## Al$_8$Rh$_2$Cr in #71
r²SCAN results
log-log slope of magnetic moment versus volume: 8.12
bulk modulus: 125 GPa

## Co$_{12}$Y$_2$P$_7$ in #174
r²SCAN results
log-log slope of magnetic moment versus volume: 0.95
bulk modulus: 201 GPa

## In$_2$V$_3$HfC$_2$ in #156
r²SCAN results
log-log slope of magnetic moment versus volume: 7.24
bulk modulus: 135 GPa

## antiperovskite AgMn$_3$N
r²SCAN results
log-log slope of magnetic moment versus volume: 0.57
bulk modulus: 131 GPa

## TiScP in #129
r²SCAN results
log-log slope of magnetic moment versus volume: 1.81
bulk modulus: 126 GPa

## Al$_2$Pt$_9$Mn in #123
r²SCAN results
log-log slope of magnetic moment versus volume: 0.54
bulk modulus: 239 GPa

## Pt$_4$Pd$_3$Mn in #139
r²SCAN results
log-log slope of magnetic moment versus volume: 0.99
bulk modulus: 212 GPa

## CaCu5-type Fe$_5$Gd
r²SCAN results
log-log slope of magnetic moment versus volume: 0.46
bulk modulus: 112 GPa